rev-vdW-DF2 run on reaction Mo((CH3)3CNH)((CH3)3CN)N* → Mo((CH3)3CN)N* + (CH3)3CNH* on Mo/N-terminated β-Mo2N(001) finished: Mo-N distance in the transition state (breaking bond) = 3.05 Å, magnitude of the transition state's imaginary frequency (rigid slab) = 95 cm-1, net Bader charge on the adsorbate in the transition state = -1.27 e, zero-point correction to the forward barrier = -0.03 eV